Simulation summary

MnCO3 in No. 13; r²SCAN+U; maximum local moment m_max 4.28 Bohr magnetons; magnetisation μ0M 0.00 T; FM stabilisation energy against the most favourable competing order -8 meV per magnetic atom; vs expt.: MnCO3 (calcite, R-3c): ordered moment = 5 μB (for Mn)
TaMnCo4 in No. 156; DFT (r2SCAN); maximum local moment m_max 3.41 Bohr magnetons; magnetisation μ0M 1.47 T; absolute value of the spin polarization at EF 27 %; FM stabilisation energy against the most favourable competing order 36 meV per magnetic atom
CaHgSi in No. 216, temperature: 300, mass of: Hg, mass: 112.4; Boltzmann equation in r²SCAN+rVV10, with Hg's mass set to 112.4 (remark: without scattering by electrons); r2SCAN Boltzmann-transport lattice thermal conductivity κ_lat at 300 K, averaged over x, y and z, with the mass of one element artificially changed 1.50 W m⁻¹ K⁻¹; largest eigenvalue of κ_lat (r2SCAN, phonon BTE, T = 300 K, one element's mass altered) 1.50 W m⁻¹ K⁻¹; lattice thermal conductivity along the least conductive direction at 300 K (BTE, r2SCAN, one element's atomic mass modified) 1.50 W m⁻¹ K⁻¹; lattice thermal conductivity anisotropy κ_max/κ_min at 300 K with one element's mass changed (BTE, r2SCAN) 1.00; orientationally averaged lattice thermal conductivity κl at 300 K with monoisotopic elements and mass substitution on one species (Peierls–Boltzmann equation, r2SCAN) 1.51 W m⁻¹ K⁻¹; κL along a at 300 K (BTE, r2SCAN, one element's mass modified) 1.50 W m⁻¹ K⁻¹
Y5Ir2Bi in No. 140; DFT (r2SCAN); total magnetic moment per atom 0.00 μB per atom
AcTa2O6 in No. 123; r²SCAN+rVV10; bulk modulus 215 GPa
Bi2Te3-type In2Te3 in No. 166; r²SCAN, from the optical spectrum; conduction-electron plasma energy 2.80 eV
Bi4W2O11Te in No. 13, (100) surface plane; DFT (r2SCAN) (remark: may be polar); specific surface energy 1.20 J/m2
HfI2 in No. 194; HSE06+D3; calculated smallest valence-to-conduction band separation at the same k-point 1.38 eV; calculated band gap including spin-orbit coupling 0.67 eV; crystallographic density Dx 8.61 g/cm³; energy above the convex hull of competing phases 10 meV atom⁻¹
garnet Li3Sm3Te2O12; hybrid DFT (HSE06) (remark: 4f levels left out); calculated smallest valence-to-conduction band separation at the same k-point 5.46 eV; calculated band gap including spin-orbit coupling 5.46 eV
Pt(SO4)2 in No. 12; r²SCAN+rVV10; bulk modulus 23 GPa
ScTi4Ni4CuSi5 in No. 160, temperature: 300; Boltzmann equation in PET-MAD, on a structure that the potential relaxed and DFT didn't; κC/(κP + κC) at 300 K (phonon BTE, ML potential) 1.62 %; four-phonon scattering fraction for heat-carrying phonons at 300 K (BTE, MLIP) 3.2 %; κ-weighted median phonon MFP (MLIP, BTE, 300 K) 64.1 nm; 300 K lattice thermal conductivity (LTC) along a from the Peierls–Boltzmann equation using a machine-learned potential 20.42 W m⁻¹ K⁻¹; b-axis lattice thermal conductivity at 300 K (machine-learned interatomic potential, phonon BTE) 20.42 W m⁻¹ K⁻¹; κL along c at 300 K (MLIP-BTE) 12.29 W m⁻¹ K⁻¹
Cu2CdO4 in I41/a, gap: G0W0, wavelength: 365, period: 100, width: 30, height: 150; Meep, on r²SCAN+U with the gap of G₀W₀@r²SCAN; pass-axis transmittance of the wire grid at 365 nm 63 %
Ag3As11 in No. 8; DFT (r2SCAN); total magnetic moment per atom 0.00 μB per atom
sulvanite-type Cu3TaSe4 in P-43m; DD-RSH-CAM with spin-orbit coupling; calculated DD-RSH-CAM minimum direct gap minus fundamental gap 0.62 eV
ReIrSi2 in No. 4; DFT (r2SCAN); shear elastic modulus 80 GPa; Young's modulus 213 GPa
GdAlO3 perovskite, temperature: 300; Boltzmann equation in PET-OMat, on a structure that the potential relaxed and DFT didn't (remark: without scattering by spins); average κL at 300 K (MLIP, BTE) 8.61 W m⁻¹ K⁻¹; maximum directional lattice thermal conductivity κ_lat at T = 300 K (BTE with MLIP force constants) 9.65 W m⁻¹ K⁻¹; lattice thermal conductivity along the least conductive direction at 300 K (BTE, machine-learned potential) 7.42 W m⁻¹ K⁻¹; MLIP-based Boltzmann-transport lattice thermal conductivity anisotropy (highest/lowest direction) at 300 K 1.30; directionally averaged lattice thermal conductivity κL of the isotopically pure crystal at 300 K from the phonon BTE with an ML potential 8.67 W m⁻¹ K⁻¹; 300 K lattice thermal conductivity (LTC) along a from the Peierls–Boltzmann equation using a machine-learned potential 9.65 W m⁻¹ K⁻¹
YMg5Al9C10 in P1; r²SCANh; E_f -0.21 eV per atom
Ba7Hf(BO3)6 in No. 148, temperature: 300; Boltzmann equation in r²SCAN; isotropic average of the lattice thermal conductivity at 300 K at the r2SCAN level 1.11 W m⁻¹ K⁻¹; r2SCAN BTE phonon thermal conductivity κph in the direction of poorest heat conduction at 300 K 1.05 W m⁻¹ K⁻¹; κL anisotropy (max/min) at 300 K from the r²SCAN phonon BTE 1.17; mean phonon Γ/ω at 300 K (r2SCAN BTE) 3.47 %; Wigner coherence term as a fraction of the total lattice thermal conductivity at 300 K (r2SCAN, Boltzmann transport) 28.62 %
Zr3WN6 in No. 36, (110) surface plane; DFT (r2SCAN); VBM depth below vacuum 5.43 eV
CdMnO2 in No. 166; r²SCAN+U; volume 12.0 Å3/atom
MgCuP in No. 216, (110) surface plane; DFT (r2SCAN); specific surface energy 0.82 J/m2
YCuSi2 in No. 63, (061) surface plane; r²SCAN+rVV10; specific surface energy 1.26 J/m2
WOs3B8 in P63/mmc; DFT (r2SCAN); phonon-limited resistivity at 300 K along the most conductive direction (r2SCAN) 5.02 μΩ cm; ratio of the largest to the smallest principal resistivity calculated with r2SCAN 4.78; phonon-limited resistivity at 77 K from the Ziman formula (r2SCAN) 1.15 μΩ cm; phonon-limited temperature coefficient of resistivity α (300 K) 0.429 % per K; Drude relaxation time at 300 K (r2SCAN) 21.3 fs; plasma energy ħω_p (r2SCAN) 4.65 eV
Cs2BiVO6 in No. 62, temperature: 900, bands: hse06, carriers: electrons, doping: 19; phonons at Γ and the response to a field (r²SCAN); static dielectric constant used in AMSET 8.6; effective polar-mode energy Epo 26 meV